With DFT-r2SCAN, we obtain for Ba2AlTaS6 in R-3m a volume per atom of 23.1 Å³ per atom.